Calculated properties

HfSnZr₂O₈ (hafnium tin zirconium oxide), nanosheet / optB88-vdW / orientationally averaged effective hole mass (harmonic average) 2.165 m0 / mixing enthalpy ΔH_mix with respect to HfZrO₄ and SnZrO₄ in the same 2D structure 16.95 meV atom⁻¹
1T-SnSe₂ / rev-vdW-DF2 / orientationally averaged effective hole mass (harmonic average) 0.587 m0
ordered In₀.₅Al₁.₅BP₃ (space group Cm) / DFT (PBEsol) / orientationally averaged effective hole mass (harmonic average) 0.380 m0 / shear modulus (VRH average) 54.50 GPa / Young's modulus E in the Hill approximation 137.5 GPa / frequency of the highest optical mode at Γ in the computed cell 695.8 cm^-1
Bi2Sb2Se3Te3 (space group Pm) / r2SCAN+D3(BJ) (remark: doubtful: the gap is so narrow that the bands may be inverted) / orientationally averaged effective hole mass (harmonic average) 0.116 m0
Al₂GaSe₂S (space group Cm) / PBE+D3(BJ) / orientationally averaged effective hole mass (harmonic average) 0.408 m0
ordered In₀.₅Ga₀.₅Se (space group P3̄m1) / r2SCAN+D4 / orientationally averaged effective hole mass (harmonic average) 0.221 m0
2H-SnS₂, nanosheet, 2 layers thick / revPBE+D3(BJ) / orientationally averaged effective hole mass (harmonic average) 1.052 m0
TiSiO₄ (space group Pmc2₁) / WC (remark: doubtful) / orientationally averaged effective hole mass (harmonic average) 1.687 m0
ordered Mg₀.₂₅Cd₀.₂₅Zn₀.₂₅Hg₀.₂₅Te (space group Aem2) / GLLB-SC / orientationally averaged effective hole mass (harmonic average) 0.222 m0
LiH₄N₃C₃O₄ (space group P1̄) / PBE+D3(BJ) (remark: doubtful) / orientationally averaged effective hole mass (harmonic average) 5.336 m0
YSc₃HfZrO₁₀ (space group Cm) / DFT (r2SCAN) / orientationally averaged effective hole mass (harmonic average) 1.765 m0 / mixing energy relative to Y₄HfZrO₁₀ and Sc₄HfZrO₁₀ in the Amm2 structure 15.46 meV atom⁻¹
ordered Mg₀.₅Zn₀.₅GeO₃ (space group C2/c) / DFT (PBE) (remark: doubtful) / orientationally averaged effective hole mass (harmonic average) 2.622 m0
ordered In₀.₇₅Ga₀.₂₅P (space group P4̄3m) / GLLB-SC / orientationally averaged effective hole mass (harmonic average) 0.208 m0
ordered Cs₀.₈₇₅K₀.₁₂₅F (space group Fm3̄m) / DFT (PBEsol) (remark: doubtful) / orientationally averaged effective hole mass (harmonic average) 1.761 m0
GeBi₂Te₄ (space group R3m) / RPBE / orientationally averaged effective hole mass (harmonic average) 0.241 m0
KYF4 (space group R-3m) / DFT-LDA (remark: doubtful) / orientationally averaged effective hole mass (harmonic average) 2.136 m0
Hg2ZnCdTe4 (space group I-42m) / DFT (r2SCAN) / orientationally averaged effective hole mass (harmonic average) 0.107 m0
Au₃AsS₃ (space group R3c) / DFT (PBEsol) / orientationally averaged effective hole mass (harmonic average) 0.761 m0
InAlN2 (space group Cm) / DFT (PBEsol) (remark: doubtful) / orientationally averaged effective hole mass (harmonic average) 0.469 m0
ordered W₀.₇₅Mo₀.₂₅Se₀.₂₅S₁.₂₅Te₀.₅ (space group Pm) / r2SCAN+D3(BJ) / orientationally averaged effective hole mass (harmonic average) 0.909 m0 / mixing energy relative to W₃MoS₆Te₂ and W₃MoSe₆Te₂ in the Pm structure 0.162 meV atom⁻¹
ordered Sn₀.₀₅Ge₀.₀₅Si₀.₉ (space group Cm) / DFT (r2SCAN) / orientationally averaged effective hole mass (harmonic average) 0.237 m0 / mixing energy relative to GeSi₉ and SnSi₉ in the Cm structure 0.586 meV atom⁻¹
ordered GaSe₀.₅S₀.₅ (space group P3m1) / r2SCAN+D3(BJ) / orientationally averaged effective hole mass (harmonic average) 0.399 m0
ordered InAl₀.₅Ga₀.₅O₃ (space group Cm) / DFT (PBEsol) (remark: doubtful) / orientationally averaged effective hole mass (harmonic average) 2.565 m0
Sc₉AlIn₂N₁₂ (scandium aluminum indium nitride) (space group C2/m) / DFT (PBE) / orientationally averaged effective hole mass (harmonic average) 0.437 m0